Calculated properties

With rev-vdW-DF2, we obtain for NaGaSe2 in Ibam a formation enthalpy of -0.84 eV atom⁻¹.
Calculations on KNbSe2 in P63/mmc with DFT (r2SCAN) yield a formation enthalpy of -1.18 eV atom⁻¹.
Calculations on tetragonal Ba₃GeS₄ in P4/mmm with MACE-MPA-0 (machine-learned potential) yield a formation enthalpy of -1.50 eV atom⁻¹.
With DFT-PBEsol, we obtain for orthorhombic Cd₂SnGeP₄ in Ama2 a formation enthalpy of -0.02 eV atom⁻¹.
Calculations on monoclinic Co₃PtGe₄ in C2/m with BEEF-vdW (remark: doubtful: it includes the strain energy of another functional's geometry) yield a formation enthalpy of -0.16 eV atom⁻¹.
With PET-OMAD-S (machine-learned potential), we obtain for trigonal PbHgSnS₃ in P3m1 a formation enthalpy of -0.37 eV atom⁻¹.
Calculations on AlNi7 in P2/m with DFT-PBEsol yield a formation enthalpy of -0.17 eV atom⁻¹.
Calculations on monoclinic In₄N₃P in Cm with WC (remark: doubtful: it includes the strain energy of another functional's geometry) yield a formation enthalpy of -0.07 eV atom⁻¹.
Calculations on rhombohedral Ag₃CuBr₈ in R3̄m with DFT (r2SCAN) yield a formation enthalpy of -0.34 eV atom⁻¹.
Calculations on monoclinic C₄H₉PO₄S in Pc with optB88-vdW (remark: doubtful: it includes the strain energy of another functional's geometry) yield a formation enthalpy of -0.48 eV atom⁻¹.
With MS2, we obtain for rhombohedral Li₂SiWO₆ in R3 a formation enthalpy of -2.28 eV atom⁻¹.
With DFT (r2SCAN), we obtain for CoCuSn2 in P-3m1 a formation enthalpy of 0.06 eV atom⁻¹.